{"compound": "CrVMoTaC2", "space_group": "P4mm, no. 99", "system": "-2% uniaxial strain along [110]", "method": "GGA-PBEsol", "lowest optical phonon at the zone centre (negative if imaginary) [cm⁻¹]": 141.0}